formula	symmetry	functional	permittivity at 633 nm (ε1)	permittivity at 633 nm (ε2)
TiPd$_6$Ag	#123	DFT-r2SCAN	-7.4	40